- isolated Pd adatom on Mo(100): transition-state theory on PBEsol (remark: the same calculation in r2SCAN+rVV10 missed its lab check on barriers) per-path rate constant for hopping in the lowest-barrier direction at 25 °C 0.40 s⁻¹, per-path rate constant for hopping in the lowest-barrier direction at 100 °C 150 s⁻¹, per-path rate constant for hopping in the lowest-barrier direction at 250 °C 130000 s⁻¹, per-path rate constant for hopping in the lowest-barrier direction at 400 °C 5.5e+06 s⁻¹